{"compound": "HF₂⁻-mediated Si–Ge bond breaking with NH₄⁺ participation in the SiGe model compound SiH(GeH₃)(OH)-GeH₃ in water", "system": "with 3 extra water molecules treated explicitly, 1 mol L⁻¹ preassembled etchant, via an associative pathway", "method": "ωB97M-V/C-PCM//B3LYP-D4", "remark": "this method missed its lab check", "Gibbs free energy of the reactant complex relative to the separated reactants at 25 °C [kJ/mol]": 31.4, "ΔG‡(TS1) vs. separated reactants (Si–F formation, 25 °C) [kJ/mol]": 59.4, "G(first intermediate, adduct) − G(separated reactants) at 25 °C [kJ/mol]": 41.3, "Gibbs free energy of TS2 (Si–Ge bond cleavage) relative to the separated reactants at 25 °C [kJ/mol]": 67.4, "Gibbs free energy of the second intermediate (bond cleaved, new group on the central atom) relative to the separated reactants at 25 °C [kJ/mol]": 44.0, "Gibbs energy ΔG of transition state 3 (involving 3 hydrogen transfers) at 25 °C referenced to the reactants at infinite separation [kJ/mol]": 42.6}
{"compound": "Ti–O bond cleavage in Ti(OH)₃-OTi(OH)₃ (a cluster model of TiO₂) by HF in aqueous solution", "system": "no added explicit waters, c(etchant) = 1 mol dm⁻³, path starting with coordination of the new group to the metal", "method": "ωB97M-V/SMD//B3LYP-D4", "remark": "this method missed its lab check; includes the metal's uptake of water; the metal may hold too few waters; forms with a further bridge, which can be much lower, were left out", "Gibbs free energy of the reactant complex relative to the separated reactants at 25 °C [kJ/mol]": -6.7, "G(TS1) − G(separated reactants) for Ti–F bond formation with H transfer at 25 °C [kJ/mol]": -0.9, "Gibbs energy change at 25 °C from the separated reactants to the first intermediate (bond uncleaved, metal bearing a new group other than water) [kJ/mol]": -46.5, "TS2 free energy vs. free reactants (2 H transfers, 25 °C) [kJ/mol]": 23.9, "Gibbs energy of the 2nd intermediate with respect to the infinitely separated reactants at 25 °C (bond retained, new group other than water coordinated to the metal) [kJ/mol]": -13.3, "ΔG(TS3, Ti–O cleavage) vs. separated reactants at 25 °C [kJ/mol]": -3.6}
{"compound": "Si(OH)F₂–CH₃ + NH₂O⁻(aq) (Si–C cleavage, low-k SiCOH cluster model)", "system": "associative attack at 1 molar etchant, with 3 more water molecules included explicitly", "method": "LC-ωPBE-D3(BJ)/SMD//B3LYP-D4", "remark": "this method missed its lab check", "Gibbs free energy of the reactant complex relative to the separated reactants at 25 °C [kJ/mol]": -23.4, "Gibbs energy of the first transition state relative to the separated reactants (2 Si-O bonds form and H transfer, 25 °C) [kJ/mol]": 74.8, "ΔG of the adduct intermediate with respect to the separate reactants at 25 °C [kJ/mol]": 24.5, "ΔG_TS2 relative to the free reactants (Si-C breaking with H transfer, T = 25 °C) [kJ/mol]": 90.7, "G(product complex) − G(separated reactants) at 25 °C [kJ/mol]": -120.8}
{"compound": "aqueous cleavage of the Si-O bond of Si(OH)-O at a bridgehead of the cage Si(OSiH2O)3SiH (a cluster model of SiO2) by water (helped by H3PO4)", "system": "associative attack at 1 molar etchant, with 3 more water molecules included explicitly", "method": "PBE0-D3(BJ)/SMD//B3LYP-D4", "remark": "this method missed its lab check", "Gibbs free energy of the reactant complex relative to the separated reactants at 25 °C [kJ/mol]": 19.0, "G(TS1) − G(separated reactants) for Si–O bond formation with H transfer at 25 °C [kJ/mol]": 81.9, "ΔG of the adduct intermediate with respect to the separate reactants at 25 °C [kJ/mol]": 83.2, "G(TS2) − G(separated reactants) for Si–O bond breaking with H transfer at 25 °C [kJ/mol]": 83.6, "G(product complex) − G(separated reactants) at 25 °C [kJ/mol]": 20.7}
{"compound": "the aqueous cleavage of the Si-N bond of Si(CH3)3-NHSiH3 (a cluster model of SiCN) by HO2⁻ (keeping its O-O bond)", "system": "3 further explicit waters, etchant at 1 mol/L, direct path with no adduct", "method": "PBE0-D3(BJ)/SMD//B3LYP-D4", "remark": "this method missed its lab check", "Gibbs free energy of the reactant complex relative to the separated reactants at 25 °C [kJ/mol]": 21.9, "activation free energy with respect to the isolated reactants at 25 °C (Si–N scission with Si–O formation and H transfer) [kJ/mol]": 85.1, "G(product complex) − G(separated reactants) at 25 °C [kJ/mol]": -2.8}
{"compound": "OH⁻-mediated Ge–Si bond breaking with N(CH₃)₄⁺ participation in the SiGe model compound GeH₂(OH)-SiH₃ in water", "system": "with 3 extra water molecules treated explicitly, 1 mol L⁻¹ preassembled etchant, via an associative pathway", "method": "r2SCAN-D4/SMD//B3LYP-D4", "remark": "this method missed its lab check", "Gibbs free energy of the reactant complex relative to the separated reactants at 25 °C [kJ/mol]": -0.8, "G(TS1) − G(separated reactants) for Ge–O bond formation with H transfer at 25 °C [kJ/mol]": 27.9, "G(first intermediate, adduct) − G(separated reactants) at 25 °C [kJ/mol]": 26.8, "Gibbs free energy of TS2 (Ge–Si bond cleavage) relative to the separated reactants at 25 °C [kJ/mol]": 90.5, "Gibbs free energy of the second intermediate (bond cleaved, new group on the central atom) relative to the separated reactants at 25 °C [kJ/mol]": 66.5, "ΔG(separated reactants → H-transfer TS3) at 25 °C [kJ/mol]": 68.2}
{"compound": "the aqueous cleavage of the W-O bond of WO2(OH)-OWO2OH (a cluster model of WO3) by water", "system": "6 further explicit waters, in pure water, hydrolysis", "method": "r2SCAN-D4/SMD//B3LYP-D4", "remark": "this method missed its lab check; includes the metal's uptake of water; the metal may hold too few waters; forms with a further bridge, which can be much lower, were left out", "Gibbs free energy of the reactant complex relative to the separated reactants at 25 °C [kJ/mol]": -82.7, "free energy barrier to W–O bond breaking measured from the isolated reactants at 25 °C [kJ/mol]": -31.9, "G(product complex) − G(separated reactants) at 25 °C [kJ/mol]": -42.7}
{"compound": "F⁻-induced Si–N bond scission in Si(NH₂)₃-NH₂ (a cluster representing silicon nitride) in water", "system": "associative attack at 1 molar etchant, with 4 more water molecules included explicitly", "method": "LC-ωPBE-D3(BJ)/SMD//B3LYP-D4", "remark": "this method missed its lab check", "Gibbs free energy of the reactant complex relative to the separated reactants at 25 °C [kJ/mol]": 22.0, "ΔG‡(TS1) vs. separated reactants (Si–F formation, 25 °C) [kJ/mol]": 57.7, "G(first intermediate, adduct) − G(separated reactants) at 25 °C [kJ/mol]": 46.2, "TS2 free energy referenced to the free reactants (H-transfer step, T = 25 °C) [kJ/mol]": 46.4, "G(INT2, adduct) − G(separated reactants) at 25 °C [kJ/mol]": 29.4, "ΔG(INT3, adduct) vs. separated reactants at 25 °C [kJ/mol]": 30.0}
{"compound": "Y–O bond cleavage in Y(OH)F(H₂O)-OY(OH)₂(H₂O) (a cluster model of Y₂O₃) by H₃PO₄ in aqueous solution", "system": "plus 3 explicit H2O, etchant conc. 1 M, route beginning with attachment of the incoming group to the metal", "method": "PBE0-D3(BJ)/SMD//B3LYP-D4", "remark": "this method missed its lab check; includes the metal's uptake of water; the metal may hold too few waters; forms with a further bridge, which can be much lower, were left out", "Gibbs free energy of the reactant complex relative to the separated reactants at 25 °C [kJ/mol]": -134.3, "ΔG‡(TS1) vs. separated reactants (Y–O formation, 25 °C) [kJ/mol]": -122.6, "Gibbs energy change at 25 °C from the separated reactants to the first intermediate (bond uncleaved, metal bearing a new group other than water) [kJ/mol]": -157.2}
{"compound": "the aqueous cleavage of the Si-N bond of Si(NH2)F2-N(SiH3)2 (a cluster model of silicon nitride) by OH⁻ with N(CH3)4⁺", "system": "3 further explicit waters, etchant at 1 mol/L, its parts already together, associative path", "method": "LC-ωPBE-D3(BJ)/SMD//B3LYP-D4", "remark": "this method missed its lab check", "Gibbs free energy of the reactant complex relative to the separated reactants at 25 °C [kJ/mol]": 27.1, "G(TS1) − G(separated reactants) for Si–O bond formation with H transfer at 25 °C [kJ/mol]": 43.9, "G(first intermediate, adduct) − G(separated reactants) at 25 °C [kJ/mol]": -52.5, "relative free energy ΔG of transition state 2 (Si–O bond making accompanied by 2 H transfers) at 25 °C with the separated reactants taken as zero [kJ/mol]": 12.7, "G(INT2, adduct) − G(separated reactants) at 25 °C [kJ/mol]": -54.3, "ΔG(INT3, adduct) vs. separated reactants at 25 °C [kJ/mol]": -4.4}
{"compound": "Si-N bond scission by aqueous H₃PO₄ in SiF₃-NHSiH₃ (a model cluster for Si3N4)", "system": "associative attack at 1 molar etchant, with 6 more water molecules included explicitly", "method": "r2SCAN-D4/SMD//B3LYP-D4", "remark": "this method missed its lab check", "Gibbs free energy of the reactant complex relative to the separated reactants at 25 °C [kJ/mol]": 24.6, "ΔG‡(TS1) vs. separated reactants (Si–O formation, 25 °C) [kJ/mol]": 31.2, "G(first intermediate, adduct) − G(separated reactants) at 25 °C [kJ/mol]": 8.0, "TS2 free energy referenced to the free reactants (H-transfer step, T = 25 °C) [kJ/mol]": 14.3, "G(INT2, adduct) − G(separated reactants) at 25 °C [kJ/mol]": -3.0, "G_rel of the 3rd TS (Si-O bond-forming step, T = 25 °C, zero at separated reactants) [kJ/mol]": 14.6}
{"compound": "the aqueous cleavage of the Si-O bond of SiF3-OSiH3 (a cluster model of SiO2) by OH⁻", "system": "4 further explicit waters, etchant at 1 mol/L, associative path", "method": "ωB97M-V/SMD//B3LYP-D4", "remark": "this method missed its lab check", "Gibbs free energy of the reactant complex relative to the separated reactants at 25 °C [kJ/mol]": 30.3, "G(first intermediate, adduct) − G(separated reactants) at 25 °C [kJ/mol]": -82.7, "relative free energy of TS2 at 25 °C (Si-O bond formation, separated reactants taken as zero) [kJ/mol]": -51.3, "G(INT2, adduct) − G(separated reactants) at 25 °C [kJ/mol]": -53.8, "ΔG(INT3, adduct) vs. separated reactants at 25 °C [kJ/mol]": -16.9, "relative Gibbs energy of intermediate 4 (adduct, 25 °C, separated reactants taken as zero) [kJ/mol]": -35.5}